Calculated properties

K2ThCu2S4 [C2/m] was studied in PBEsol (remark: without LO-TO splitting), where its maximum zone-center phonon frequency (no LO-TO splitting) equals 309 cm⁻¹.
LaFe2Ge2 [I4/mmm] (uniaxial [100] strain of +1.6%) was studied in r2SCAN (remark: without LO-TO splitting), where its maximum zone-center phonon frequency (no LO-TO splitting) equals 316 cm⁻¹.
Within PBEsol, Nb6WAl [Cmmm] (remark: without LO-TO splitting) is found to have a maximum zone-center phonon frequency (no LO-TO splitting) of 338 cm⁻¹.
CuBiW2O8 [P1] was studied in r2SCAN (remark: without LO-TO splitting), where its maximum zone-center phonon frequency (no LO-TO splitting) equals 891 cm⁻¹.
Zr3Ga5 [Pmmm] was studied in PBEsol (remark: without LO-TO splitting), where its maximum zone-center phonon frequency (no LO-TO splitting) equals 247 cm⁻¹.
La2Y2O4TeSe [Amm2] (+1% biaxial strain in the (001) plane) was studied in PBEsol (remark: without LO-TO splitting), where its maximum zone-center phonon frequency (no LO-TO splitting) equals 562 cm⁻¹.
Mg2GaSi [Amm2] ([100] axis strained by -2.25%, remaining dimensions unchanged) was studied in SevenNet-l3i5 (machine-learned potential) (remark: without LO-TO splitting), where its maximum zone-center phonon frequency (no LO-TO splitting) equals 298 cm⁻¹.
Within HSE06, Ti2NbSi2 [P4/mbm] ([110] axis strained by +3%, remaining dimensions unchanged) (remark: without LO-TO splitting) is found to have a maximum zone-center phonon frequency (no LO-TO splitting) of 461 cm⁻¹.
PbHgTeSe [Cm] was studied in r2SCAN (remark: without LO-TO splitting), where its maximum zone-center phonon frequency (no LO-TO splitting) equals 164 cm⁻¹.
TaMn [Pm-3m] was studied in r2SCAN (remark: without LO-TO splitting), where its maximum zone-center phonon frequency (no LO-TO splitting) equals 234 cm⁻¹.
B4PAsSb2 [Amm2] was studied in r2SCAN (remark: without LO-TO splitting), where its maximum zone-center phonon frequency (no LO-TO splitting) equals 702 cm⁻¹.
SrGeCl [R-3m] was studied in PET-MAD-S 1.6 (machine-learned potential) (remark: without LO-TO splitting), where its maximum zone-center phonon frequency (no LO-TO splitting) equals 225 cm⁻¹.
Within LDA, LiLuNiSn [F-43m] ((001)-plane biaxial strain: +1%) (remark: without LO-TO splitting) is found to have a maximum zone-center phonon frequency (no LO-TO splitting) of 387 cm⁻¹.
Within PBEsol, Sr2CdTeO6 [Fm-3m] (remark: without LO-TO splitting) is found to have a maximum zone-center phonon frequency (no LO-TO splitting) of 770 cm⁻¹.
LaLu3O4F4 [Imm2] was studied in r2SCAN (remark: without LO-TO splitting), where its maximum zone-center phonon frequency (no LO-TO splitting) equals 574 cm⁻¹.
β-Lu2Si2O7 (under biaxial strain of +3% in the (100) plane, other dimensions fixed) was studied in r2SCAN (remark: without LO-TO splitting), where its maximum zone-center phonon frequency (no LO-TO splitting) equals 1078 cm⁻¹.